formula; space group; system; method; a_iso(¹¹B) [MHz]; dipolar hyperfine coupling T of ¹¹B (A∥ = a_iso + 2T) [MHz]; ¹¹B quadrupolar coupling constant CQ [MHz]; N↑ − N↓ in the atom's Voronoi cell [electrons]
h-BN; P63/mmc; Be on B's site next to Be on B's site, at the measured lattice, charge 0, spin 1, about C1 symmetry, nucleus: B with 3 N at 1.40 to 1.47 Å, 3.13 Å from the atom with the most spin; PBEsol on HSE06 geometries; -7.08; -1.14; 3.50; -0.001